| formula | symmetry | method | lowest optical phonon at the zone centre (negative if imaginary) [cm⁻¹] |
|---|---|---|---|
| ZrFe2SrO6 | R32 | CHGNet 0.3.0 (machine-learned potential) | -265.6 |